Computed values

MgCd2HgS4 [P3m1] was studied in TM, where its m_h* (harmonic average over directions) equals 0.382 m0. NiCaOS [No. 36] was studied in MACE-MPA-0 (machine-learned potential), where its VRH shear modulus G equals 36.32 GPa, its modulus of elasticity (Hill average) equals 91.17 GPa, its highest Γ-point phonon frequency of the simulation cell equals 404.9 cm-1, its isotropic Poisson ratio (VRH) equals 0.255, its longitudinal wave speed c_L in a polycrystal equals 5.605 km/s and its transverse sound velocity v_t of the polycrystalline aggregate equals 3.213 km/s.